Calculated properties

According to HSE03, Al1 As6 In7 P2 (space group #6) (at 6 GPa) has a computed lowest direct bandgap of 1.051 eV.
According to DFT (PBE), As1 In2 N1 (space group #160) (under biaxial strain of -1.5% in the (11-20) plane) (remark: doubtful) has an average electron speed at the Fermi level of 3.683 10⁵ m/s.
At the DFT (PBE) level, SiSn (space group C2/c) (+1% biaxial strain in the (001) plane) (remark: without LO-TO splitting) shows a highest optical phonon frequency at Γ of 451 1/cm.
At the DFT (PBE) level, Hf1 S1 Se1 (space group #186) (at the lattice parameters of MoSSe) shows a density of states within about 0.2 eV of the Fermi energy of 0.572 states/eV per atom.
According to EAM (force field), Fe7 Ni1 (space group #187) (-3% uniaxial deformation along [0001]) has a cell volume per atom of 11.6 Å³ per atom.
At the DFT (r2SCAN) level, Bi1 Li1 O12 V4 (space group #2) (at 7.5 GPa) shows a lattice constant a of 4.918 angstrom, a lattice parameter b of 6.639 angstrom, a lattice parameter c of 6.999 angstrom, a density of 5.121 g/cc, a ⟨dNN⟩ of 1.766 angstrom and a shortest Li–X distance (X in the first shell) of 2.104 angstrom.
At the MACE-MPA-0 (machine-learned potential) level, Rh3 Si2 (space group #164) (under biaxial strain of +2% in the (0001) plane) shows a cell volume per atom of 14.4 Å³ per atom.
At the MACE-MPA-0 (machine-learned potential) level, WFe (space group Cmmm) (-1.2% biaxial strain in the (001) plane) shows a cell volume per atom of 13.4 Å³ per atom.